Q: What does PBEsol on HSE06 geometries give for B on Si's site next to interstitial C in diamond cubic Si in Fd-3m (charge 0, spin 1/2, about C2v symmetry, nucleus: Si with 4 Si at 2.34 to 2.36 Å, 3.37 Å from the atom with the most spin, mean of 4 alike) (remark: the isotropic part lacks core polarization)?
A: The A$_{iso}$(²⁹Si) is -26.6 MHz and the ²⁹Si anisotropic hyperfine parameter b (with A∥ = a + 2b) is -2.82 MHz.